| formula | space group | theory | per-atom electron population of the occupied Ge(4s) states | mean energy of the filled germanium 4s states measured from the Fermi level [eV] | per-atom electron population of the occupied Ge(4p) states | mean energy of the filled germanium 4p states measured from the Fermi level [eV] |
|---|---|---|---|---|---|---|
| hexagonal Sc3NiAl3Ge2 | No. 189 | r²SCAN | 1.3 | -9.46 | 3.2 | -3.42 |